Calculated properties

AlB2BaGaO7 (space group R3, no. 146) by mTASK (remark: doubtful) => direction-averaged hole mass m_h (harmonic mean) 6.630 m₀
AuBa2IO2 (space group R-3m, no. 166) by HSE06 hybrid DFT (remark: doubtful) => direction-averaged hole mass m_h (harmonic mean) 3.988 m₀
GaInSTe (space group R3m, no. 160), sheet, 3L by optB88-vdW => direction-averaged hole mass m_h (harmonic mean) 2.129 m₀
BeIn2N4Si (space group I-42m, no. 121) by r2SCAN meta-GGA => direction-averaged hole mass m_h (harmonic mean) 0.442 m₀
As2PRb6Tl3 (space group C2, no. 5) by r2SCAN meta-GGA => direction-averaged hole mass m_h (harmonic mean) 0.770 m₀, Voigt–Reuss–Hill shear modulus 7.05 GPa, Hill-averaged Young's modulus 18.46 GPa, mixing enthalpy with respect to Amm2 Rb2TlAs and Amm2 Rb2TlP 0.190 meV atom⁻¹, isotropic Poisson ratio (VRH) 0.308, polycrystalline longitudinal sound velocity 2.356 km/s
BiGe4S4Sb3Te6 (space group Cm, no. 8) by rev-vdW-DF2 => direction-averaged hole mass m_h (harmonic mean) 0.455 m₀, mixing enthalpy with respect to R3m Ge2Bi2S2Te3 and R3m Ge2Sb2S2Te3 3.131 meV atom⁻¹
H3NbSe6Ta2 (space group Cm, no. 8) by rVV10 => direction-averaged hole mass m_h (harmonic mean) 1.476 m₀, Voigt–Reuss–Hill shear modulus 30.70 GPa, Hill-averaged Young's modulus 77.17 GPa, highest zone-center phonon frequency of the computed cell 1225 cm^-1, mixing enthalpy with respect to R3m TaSe2H and R3m NbSe2H -0.698 meV atom⁻¹, isotropic Poisson ratio (VRH) 0.257
Ag2SiTe3 (space group P21/c, no. 14) by optB88-vdW => direction-averaged hole mass m_h (harmonic mean) 0.592 m₀
BrHIY (space group P63mc, no. 186) by rVV10 => direction-averaged hole mass m_h (harmonic mean) 0.962 m₀, Voigt–Reuss–Hill shear modulus 17.06 GPa, Hill-averaged Young's modulus 43.04 GPa, elastic stiffness constant C11 88.55 GPa, elastic stiffness constant C12 23.91 GPa
BaY2O4 (space group Fd-3m) by DFT (PBEsol) => direction-averaged hole mass m_h (harmonic mean) 1.380 m₀, Voigt–Reuss–Hill shear modulus 34.02 GPa, Hill-averaged Young's modulus 92.73 GPa, elastic stiffness constant C11 139.9 GPa, elastic stiffness constant C12 99.09 GPa, elastic stiffness constant C44 47.88 GPa [experimental value: BaY2O4 (orthorhombic, Pnma): Young's modulus = 108 GPa]
HgPbSSe (space group P2/m, no. 10) by DFT (PBEsol) => direction-averaged hole mass m_h (harmonic mean) 0.664 m₀
ordered In0.25Ga0.75Se (space group P2/m, no. 10), sheet, 1L by rVV10 => direction-averaged hole mass m_h (harmonic mean) 3.300 m₀
PdP2S6 (space group C2), sheet, 1 layer by r2SCAN meta-GGA => direction-averaged hole mass m_h (harmonic mean) 0.636 m₀
Mg3Be3NiO8 (space group C2/m) by r2SCAN meta-GGA => direction-averaged hole mass m_h (harmonic mean) 1.171 m₀
Se8Sn2Zr3 (space group C2/m, no. 12) by r2SCAN meta-GGA => direction-averaged hole mass m_h (harmonic mean) 0.444 m₀
As4BeSi2Zn (space group I-4, no. 82) by GAM => direction-averaged hole mass m_h (harmonic mean) 0.207 m₀
InCuHfSeS2 (space group P21/m) by r2SCAN meta-GGA => direction-averaged hole mass m_h (harmonic mean) 0.427 m₀, mixing enthalpy with respect to P21/m InCuHfSe3 and P21/m InCuHfS3 10.93 meV atom⁻¹
Ba4S12SnTe3 (space group Pm, no. 6) by r2SCAN meta-GGA => direction-averaged hole mass m_h (harmonic mean) 1.036 m₀, median optical transition energy 4.355 eV
Re2SSeTe2 (space group P-1, no. 2), sheet, 3L by r2SCAN meta-GGA => direction-averaged hole mass m_h (harmonic mean) 1.591 m₀
CdZnSi2As4 (space group I-4) by DFT (PBEsol) => direction-averaged hole mass m_h (harmonic mean) 0.154 m₀, Voigt–Reuss–Hill shear modulus 37.70 GPa, Hill-averaged Young's modulus 96.05 GPa, elastic stiffness constant C11 107.2 GPa, elastic stiffness constant C12 51.59 GPa, elastic stiffness constant C13 55.00 GPa
NaLiAg4Cl6 (space group Cmmm) by LDA (VWN) => direction-averaged hole mass m_h (harmonic mean) 0.675 m₀
AgO4VZn (space group I-4, no. 82) by DFT-LDA (remark: doubtful) => direction-averaged hole mass m_h (harmonic mean) 5.317 m₀
CdCl6V2 (space group C2/m, no. 12) by HSE06 hybrid DFT (remark: not the ground state; doubtful) => direction-averaged hole mass m_h (harmonic mean) 6.060 m₀
ordered HfS0.5Se1.5 (space group Pmn21, no. 31), sheet, 3L by GLLB-SC => direction-averaged hole mass m_h (harmonic mean) 0.227 m₀
Mg4SeSnTe4 (space group Cm, no. 8) by vdW-DF2 => direction-averaged hole mass m_h (harmonic mean) 1.190 m₀
Al4Ga4In4NP11 (space group Fmm2, no. 42) by r2SCAN meta-GGA => direction-averaged hole mass m_h (harmonic mean) 0.307 m₀, mixing enthalpy with respect to Pmm2 InGaAlN3 and Pmm2 InGaAlP3 43.36 meV atom⁻¹
Ca6SeTe5 (space group C2/m, no. 12) by GLLB-SC => direction-averaged hole mass m_h (harmonic mean) 0.412 m₀
Na2Pb2S3 (space group C2/m) by DFT-LDA (remark: doubtful) => direction-averaged hole mass m_h (harmonic mean) 0.402 m₀
Bi2FInO4 (space group C2/m, no. 12) by r2SCAN meta-GGA => direction-averaged hole mass m_h (harmonic mean) 1.449 m₀
In3Lu3SeTe5 (space group Cm, no. 8) by r2SCAN meta-GGA => direction-averaged hole mass m_h (harmonic mean) 0.247 m₀, mixing enthalpy with respect to R3m LuInSe2 and R3m LuInTe2 1.208 meV atom⁻¹
Ba3MgGe2 (space group Ibam) by r2SCAN meta-GGA (remark: doubtful: the gap is so narrow that the bands may be inverted) => direction-averaged hole mass m_h (harmonic mean) 0.416 m₀
Cd8SeTe7 (space group Pmm2) by DFT (PBEsol) => direction-averaged hole mass m_h (harmonic mean) 0.132 m₀, median optical transition energy 4.037 eV